Simulation summary

Compound & Space group & Theory & θD from elastic constants [K] \\
\hline
CsCd4P3 & P4/mmm, no. 123 & DFT-PBEsol & 203.0 \\
Co5NiAl2 & I4/mmm, no. 139 & MEAM (force field) & 569.0 \\